Calculated properties

Ti₂AlN MAX phase by HSE06 -> lowest optical phonon frequency at Γ (imaginary shown as negative) 110.4 1/cm
Ba3Mg3AsP2H3 in R3 by PBEsol -> lowest optical phonon frequency at Γ (imaginary shown as negative) 72.99 1/cm, mean clamped-ion dielectric constant 8.328, mean long-wavelength refractive index 2.886, refractive index difference ne − no -0.066